Calculated properties

- V2CPb [P6_3/mmc, #194]: DFT (PBEsol) (remark: without LO-TO splitting) highest-frequency Γ mode without LO–TO splitting 699 cm-1
- K2NiF4-type dicalcium silicate, sheared by +1.5% between the [001] and [100] axes: HSE06 hybrid DFT mean nearest-neighbor separation 1.941 Å, shortest Si–neighbor distance in the first coordination shell 1.783 Å, maximum first-shell Si–neighbour separation r_max 1.801 Å
- Ta5Al [Cmmm]: PET-MAD-S 1.6 (machine-learned potential) formation energy -0.11 eV atom⁻¹
- Rh2PdGa [I4/mmm, #139]: r2SCAN+D3(BJ) density of states within about 0.2 eV of the Fermi energy 1.209 states/eV per atom, average Fermi velocity 2.391 10⁵ m/s, intraband plasma frequency ω_p (isotropic average) 4.211 eV, in-plane Drude plasma frequency 4.271 eV, intraband plasma energy for polarisation parallel to the c axis 4.090 eV, directionally averaged resistivity–mean free path product 8.774 10⁻¹⁶ Ω m²
- Al2Se2S [Cm]: HSE06+D3(BJ) calculated bandgap 1.94 eV
- InAl6Sb3As4 [C2/m, #12]: r2SCAN meta-GGA softest optical mode frequency at q = 0 (negative if unstable) 39.09 cm-1
- LaAs2O4Br [P4/mmm, #123]: r2SCAN meta-GGA (remark: doubtful) directionally averaged hole effective mass (harmonic mean) 0.910 m_0
- SnSSe [I41md], +1.5% uniaxial strain along [110]: DFT (PBEsol) (remark: without LO-TO splitting) highest-frequency Γ mode without LO–TO splitting 297 cm-1
- TiIrZnAl [F-43m, #216]: PBEsol on HSE06 bands with spin–orbit coupling orientation-averaged electron mobility at 300 K 31.67 cm²/Vs, direction-averaged hole drift mobility at 300 K 89.57 cm²/Vs
- InAl6P7 [R3m, #160]: DFT (PBEsol) softest optical mode frequency at q = 0 (negative if unstable) 43.29 cm-1, ⟨ε_∞⟩ 8.612, long-wavelength refractive index n_∞ averaged over polarisation directions 2.935
- La4O [Pm-3m, #221]: DFT (PBEsol) bulk elastic modulus 54 GPa
- Ca6TiS8 [Fm-3m]: HSE06 hybrid DFT (remark: without LO-TO splitting) highest-frequency Γ mode without LO–TO splitting 296 cm-1
- TaPt [P4/nmm, #129], biaxially strained by -3% in the (100) plane: PET-OMat-S (machine-learned potential) E_strained − E_unstrained 19.15 meV per atom, direction-averaged in-plane stress σ_ip (positive for tension) -6.068 GPa
- YZrN2 [P4/mmm, #123]: r2SCAN meta-GGA formation energy -1.93 eV atom⁻¹
- Fr3Cs2HBr4 [C2/m, #12]: DFT (PBEsol) electron effective mass m* 0.59 m_0
- SrHg3Ga [I4mm]: HSE06 hybrid DFT mean atomic volume 25.7 Å³ per atom